| compound | symmetry | functional | calculated band gap [eV] |
|---|---|---|---|
| orthorhombic calcium zirconate | Pnma | PBE0 | 6.43 |